Calculated properties

vacuum-separated HfO₂ (110) slab containing 6 cation planes and constructed from the tetragonal structure (space group P42/nmc), orientation given for a 3.6 × 3.6 × 5.2 Å bulk cell, excess oxygen bound as peroxide, 1 O per 26 Å² cell on each surface by PBEsol on r2SCAN+rVV10 geometries (remark: not checked against measurements; it may have no barrier to the lower form; the bare film was held to its symmetry; only metastable) → adsorption energy per O atom as peroxide, relative to the bare film and O₂ (negative if favorable) -0.255 eV
free-standing cubic (P-43m) ZrO₂(111) slab with 5 cation layers, after adsorption of 1 HF per 45 Å² on each of the two surfaces by r2SCAN on r2SCAN+rVV10 geometries (remark: not checked against measurements; the film left that phase as it relaxed, and what it became depends on the search; the bare film was held to its symmetry) → ΔE per adsorbed HF with respect to the clean film (negative when adsorption is favored) -2.391 eV